First-principles data

* free-standing (1̄11) slab of monoclinic (P21/c) Hf₀.₅Zr₀.₅O₂ with 6 cation layers, Hf and Zr in alternate planes, with 2 H2O taken up on each face, doped with 2 N for O and 1 O vacancy per 44 Å² cell, dopants in the outermost cation layer at the face with the higher vacuum level before doping: one-shot HSE06 on r2SCAN+rVV10 orbitals and geometries (remark: the same calculation in r2SCAN+rVV10 missed its lab check) dopant segregation energy ΔE_seg from the middle of the film (negative when favoured) -1.901 eV per N
* freestanding anatase-phase (I41/amd) TiO₂ nanosheet with (101) faces and 6 cation layers, 2×1 cell, bare, doped with 1 N for O and 1 F for O per 39 Å² cell, dopants in the outermost cation layer: r2SCAN on r2SCAN+rVV10 geometries (remark: the same calculation in r2SCAN+rVV10 missed its lab check) dopant segregation energy ΔE_seg from the middle of the film (negative when favoured) -0.384 eV per N
* Pca2_1 ZrO₂ (111) slab in vacuum (6 cation layers), polar axis c, with 1 × (OH⁻ added on the positive face and H⁺ added on the negative face), doped with 2 N for O and 1 O vacancy per 46 Å² cell, dopants in the outermost cation layer at the polarization's positive face: PBEsol on r2SCAN+rVV10 geometries (remark: the same calculation in r2SCAN+rVV10 missed its lab check; includes a lasting rearrangement of the host; the doped film is only metastable with the dopants in the middle) dopant segregation energy ΔE_seg from the middle of the film (negative when favoured) -0.834 eV per N